Computed values

formula  symmetry  system  theory  result
Sn₃Rh₂S₃  R-3, No. 148  -  AMSET without the carriers' screening of phonons (r2SCAN's bands fitted to HSE06's, with spin-orbit coupling)  AMSET electron drift mobility at T = 600 K 9 cm2/V·s; n-type PF_max at 600 K calculated with AMSET 18.7 μW/(cm K²); AMSET thermopower at n = 10¹⁹ cm⁻³ and T = 600 K -528 uV/K; peak n-type ZT at 600 K with an assumed lattice thermal conductivity 0.85; AMSET electron mobility along the second-best axis at 600 K 7 cm2/V·s; Fröhlich scattering rate for electrons in the pristine material at 600 K 97.5 per ps
CuBeGaSe3  Cm  -  AMSET without the carriers' screening of phonons (r2SCAN's bands fitted to HSE06's, with spin-orbit coupling)  AMSET electron drift mobility at T = 600 K 148 cm2/V·s; n-type PF_max at 600 K calculated with AMSET 12.7 μW/(cm K²); AMSET thermopower at n = 10¹⁹ cm⁻³ and T = 600 K -246 uV/K; peak n-type ZT at 600 K with an assumed lattice thermal conductivity 0.49; AMSET electron mobility along the second-best axis at 600 K 144 cm2/V·s; Fröhlich scattering rate for electrons in the pristine material at 600 K 45.7 per ps
GaCdSbS  R3m, No. 160  -  AMSET without the carriers' screening of phonons (r2SCAN's bands fitted to HSE06's, with spin-orbit coupling)  AMSET electron drift mobility at T = 600 K 214 cm2/V·s; n-type PF_max at 600 K calculated with AMSET 7.4 μW/(cm K²); AMSET thermopower at n = 10¹⁹ cm⁻³ and T = 600 K -174 uV/K; peak n-type ZT at 600 K with an assumed lattice thermal conductivity 0.34; AMSET electron mobility along the second-best axis at 600 K 188 cm2/V·s; Fröhlich scattering rate for electrons in the pristine material at 600 K 43.8 per ps
BeCu₂SiS₄  I-42m, No. 121  temperature: 600, carriers: electrons, doping: 19  AMSET, without screening, in r2SCAN with spin-orbit coupling  AMSET electron drift mobility at T = 600 K 38 cm2/V·s; AMSET thermopower at n = 10¹⁹ cm⁻³ and T = 600 K -422 uV/K; n-type PF_max at 600 K calculated with AMSET 23.7 μW/(cm K²)